DFT results

compound & symmetry & case & functional & remark & surface energy [J/m²] \\
\hline
(10$\bar{1}$)-oriented Mg$_3$MoN$_4$ surface & P$\bar{1}$ & - & r2SCAN & - & 1.0 \\
(021)-oriented Al$_{10}$Ge$_2$O$_{19}$ surface & Cmc2$_1$ & - & r2SCAN & may be polar & 1.5 \\
(112)-oriented Fe$_2$PdRh surface & I4/mmm & - & r2SCAN & - & 1.9 \\
(111)-oriented Ga$_2$SnTe surface & I$\bar{4}$2d & - & r2SCAN+rVV10 & - & 0.7 \\
(01$\bar{1}$1)-oriented Mn$_{11}$Nb$_4$V$_3$ surface & P$\bar{3}$m1 & - & r2SCAN & - & 2.2 \\
(001)-oriented FeB-type SiTi surface & Pnma & - & r2SCAN & - & 2.0 \\
(100)-oriented Fe$_5$Si$_3$ surface & I4/mcm & - & r2SCAN & - & 2.2 \\
orthorhombic BaSi2 & Pnma & (010) surface & r2SCAN & - & 0.5 \\
(211)-oriented BCr$_2$ surface & I4/mcm & spin-paired calculation & r2SCAN & - & 3.6 \\
(301)-oriented BeMn$_2$ surface & I4/mcm & - & r2SCAN & - & 2.3 \\
(0001)-oriented Hf$_2$Ni$_9$Ti surface & R$\bar{3}$m & spin-paired calculation & r2SCAN & - & 2.3 \\
(111)-oriented BaBiIn$_2$Sb surface & P2/m & - & r2SCAN+rVV10 & - & 0.4 \\
(113)-oriented GeHf$_2$Ni$_9$ surface & P4/mmm & spin-paired calculation & r2SCAN & - & 2.2 \\
Ga2O3 & Immm & (001) surface & r2SCAN & - & 0.9 \\
Co2GeSi & P21 & (20-1) surface, no spin & r2SCAN & - & 1.8 \\
CdZnS2 & Pmn21 & (122) surface & r2SCAN & - & 0.5 \\
(10$\bar{1}$2)-oriented BiLa$_2$S surface & P6$_3$/mmc & - & r2SCAN & - & 0.8 \\
(100)-oriented GaH$_4$Na surface & Cmcm & - & r2SCAN & - & 0.1 \\
double perovskite Ca2FeOsO6 & P21/c & (010) surface & r2SCAN+U & - & 1.4 \\
(01$\bar{1}$2)-oriented BaCa$_2$F$_4$HMnP surface & R3m & - & r2SCAN & may be polar & 0.6 \\
(001)-oriented Ni$_5$Pt$_7$ surface & P4/mmm & - & r2SCAN & - & 2.1 \\
BaZrO3 & I4/mcm & (001) surface & r2SCAN & - & 1.2 \\
FrK2As & Fm-3m & (100) surface & r2SCAN & perhaps lowered by a distortion & 0.2 \\
(112)-oriented Ba$_4$Bi$_2$Te surface & I$\bar{4}$2d & - & r2SCAN & - & 0.5 \\